Computed values

Ni2Sc2O5 in P-3; r2SCAN+U; formation energy per atom -2.67 eV/atom
TiIr3O8 in Immm; r2SCAN; formation energy per atom -1.50 eV/atom
IrMoO6 in Pn-3; r2SCAN+U; formation energy per atom -1.24 eV/atom
Co3O2(TeO3) in P1; r2SCAN+U+rVV10; formation energy per atom -1.17 eV/atom